Formula	Case	Theory	Pb–O_carboxyl bond distance [Å]	Bond length from Pb to the ligand's alcohol OH [Å]	Pb–O_w bond distance [Å]
aqueous [Pb(C₄H₄O₆)(H₂O)] complex	distorted seesaw, singlet, ligand bound by 1 alcohol OH and 2 carboxyl O, protonated at alcohol O and coordinated alcohol O; ligand, in any protonation state: L-tartrate	B3LYP-D4/C-PCM with no outer waters	2.380	2.574	2.582